La$_6$NSe$_3$S$_2$ in C2/m, neutral sulfur self-interstitial (S$_{i}$), supercell size: 36 atoms | r2SCAN+SOC | density of states N(E) averaged over approximately E$_F$ ± 0.4 eV 0.394 states/eV per atom
Ti4C2AsSe in P-6m2, neutral Ti vacancy (site 2 of 2), 32-atom cell | LDA | density of states N(E) averaged over approximately E$_F$ ± 0.4 eV 0.499 states/eV per atom
MoRbCl$_6$ in R$\bar{3}$m | PBEsol | density of states N(E) averaged over approximately E$_F$ ± 0.4 eV 0.516 states/eV per atom | spin polarization near the Fermi level 76.41 % | largest atomic spin magnetic moment 0.823 μ_B
Pd$_9$Mg$_2$Ca in P4/mmm | r2SCAN | density of states N(E) averaged over approximately E$_F$ ± 0.4 eV 0.778 states/eV per atom
Pt$_2$NiCoFe$_2$ in Amm2 | GAM | density of states N(E) averaged over approximately E$_F$ ± 0.4 eV 0.684 states/eV per atom | spin polarization near the Fermi level -59.57 % | largest atomic spin magnetic moment 3.166 μ_B
AuPd$_3$La$_2$P$_4$ in P$\bar{4}$m2, neutral gold-on-palladium antisite (AuPd) (4-fold site), supercell size: 40 atoms | HSE06 | density of states N(E) averaged over approximately E$_F$ ± 0.4 eV 0.260 states/eV per atom
AlTi$_2$C MAX phase, sulfur-for-carbon substitution (SC), site fraction 1/8 | vdW-DF2 | density of states N(E) averaged over approximately E$_F$ ± 0.4 eV 0.460 states/eV per atom
Ta2W3MoN6 in Cm, neutral O interstitial, 36-atom cell | r2SCAN+D3(BJ) | density of states N(E) averaged over approximately E$_F$ ± 0.4 eV 0.390 states/eV per atom
MnPt in P4/mmm | r2SCAN (remark: doubtful: the run may have ended in a false, metastable or unconverged electronic or spin state) | density of states N(E) averaged over approximately E$_F$ ± 0.4 eV 0.345 states/eV per atom | largest atomic spin magnetic moment 4.032 μ_B; vs experimental value: ordered moment = 4.3 μB (tetragonal, for Mn, 290 K)
VNb$_2$O$_6$ in P4$_2$/mnm, tantalum-for-vanadium substitution (Ta$_{V}$), site fraction 1/4 | GAM (remark: not the ground state) | density of states N(E) averaged over approximately E$_F$ ± 0.4 eV 0.503 states/eV per atom | spin polarization near the Fermi level 9.35 % | total spin magnetic moment of the cell 6.322 μ_B | largest atomic spin magnetic moment 2.116 μ_B
CoPtAl6 in Cm | PBEsol | density of states N(E) averaged over approximately E$_F$ ± 0.4 eV 0.594 states/eV per atom | spin polarization near the Fermi level -22.83 % | largest atomic spin magnetic moment 0.939 μ_B
AuNi$_2$Se$_3$ in P$\bar{3}$m1, indium-for-gold substitution (InAu), site fraction 1/6 | HISS | density of states N(E) averaged over approximately E$_F$ ± 0.4 eV 0.144 states/eV per atom
PdFe$_4$Nb in F$\bar{4}$3m, neutral iron-site vacancy (VFe), supercell size: 24 atoms | PBEsol | density of states N(E) averaged over approximately E$_F$ ± 0.4 eV 1.032 states/eV per atom | spin polarization near the Fermi level -15.50 % | total spin magnetic moment of the cell 24.74 μ_B | largest atomic spin magnetic moment 2.030 μ_B
W$_7$Ti in P$\bar{4}$m2, rhenium-for-tungsten substitution (ReW) (site 2 of 3), site fraction 1/28 | r2SCAN | density of states N(E) averaged over approximately E$_F$ ± 0.4 eV 0.589 states/eV per atom
ordered LaPt$_2$Ge$_{0.5}$Si$_{1.5}$ in P$\bar{4}$m2, neutral platinum-site vacancy (VPt) (site 2 of 3), supercell size: 30 atoms | PBEsol | density of states N(E) averaged over approximately E$_F$ ± 0.4 eV 0.483 states/eV per atom
WPt14Pd in P4/mmm, Ni substituting for Pt (site 1 of 5), 1 in 28 | PBEsol | density of states N(E) averaged over approximately E$_F$ ± 0.4 eV 1.234 states/eV per atom | spin polarization near the Fermi level -3.95 % | largest atomic spin magnetic moment 0.615 μ_B
CoRhW$_2$ in I4/mmm | r2SCAN+SOC | density of states N(E) averaged over approximately E$_F$ ± 0.4 eV 0.548 states/eV per atom
In$_4$Ag in I4/mmm, neutral indium-site vacancy (VIn) (next to 4 Ag and 8 In), supercell size: 25 atoms | LDA (remark: doubtful) | density of states N(E) averaged over approximately E$_F$ ± 0.4 eV 0.431 states/eV per atom
Rh$_3$La$_4$ in I$\bar{4}$3d | vdW-DF3-opt2 (remark: doubtful: the average over energy may be far from the value at the Fermi level itself, and can even change the other way) | density of states N(E) averaged over approximately E$_F$ ± 0.4 eV 0.584 states/eV per atom
ZnRhSb in F$\bar{4}$3m, bismuth-for-antimony substitution (BiSb), site fraction 1/8 | r2SCAN+rVV10+SOC | density of states N(E) averaged over approximately E$_F$ ± 0.4 eV 0.516 states/eV per atom
Rh$_{25}$Zr$_2$ in R$\bar{3}$m, far configuration | rev-vdW-DF2 | density of states N(E) averaged over approximately E$_F$ ± 0.4 eV 1.309 states/eV per atom
Co4CuAl5 in P4/mmm, Sn substituting for Al (site 1 of 3), 10% Sn | BEEF-vdW | density of states N(E) averaged over approximately E$_F$ ± 0.4 eV 0.494 states/eV per atom
Mo2Rh12SnGe in I4/mmm | optB86b-vdW | density of states N(E) averaged over approximately E$_F$ ± 0.4 eV 0.737 states/eV per atom
Bi$_2$CuZr$_6$ in P31m | PBEsol | density of states N(E) averaged over approximately E$_F$ ± 0.4 eV 0.841 states/eV per atom
In$_7$CuLa$_2$ in P4mm, neutral indium-site vacancy (VIn) (site 3 of 5), supercell size: 30 atoms | HSE12s | density of states N(E) averaged over approximately E$_F$ ± 0.4 eV 0.311 states/eV per atom
Pd$_4$Pt$_3$Hf in C2/m, tantalum-for-hafnium substitution (TaHf), site fraction 1/4 | HSE12 | density of states N(E) averaged over approximately E$_F$ ± 0.4 eV 0.413 states/eV per atom
Ni$_2$PtMo in Pnma | HSE06 | density of states N(E) averaged over approximately E$_F$ ± 0.4 eV 0.516 states/eV per atom
AgPt$_7$ in Fm$\bar{3}$m | PBEsol | density of states N(E) averaged over approximately E$_F$ ± 0.4 eV 1.168 states/eV per atom
CuPdBaSb$_2$ in P4/nmm | N12 | density of states N(E) averaged over approximately E$_F$ ± 0.4 eV 0.409 states/eV per atom
1T-PtSe$_2$, gallium-for-platinum substitution (GaPt), site fraction 1/9 | r2SCAN+D3(BJ) | density of states N(E) averaged over approximately E$_F$ ± 0.4 eV 0.199 states/eV per atom
Pd$_4$CaGe$_2$ in P4$_2$/mnm | r2SCAN | density of states N(E) averaged over approximately E$_F$ ± 0.4 eV 0.434 states/eV per atom
ordered YTe$_{0.5}$Se$_{0.5}$ in R3m, chlorine-for-selenium substitution (ClSe), site fraction 1/7 | LDA | density of states N(E) averaged over approximately E$_F$ ± 0.4 eV 0.484 states/eV per atom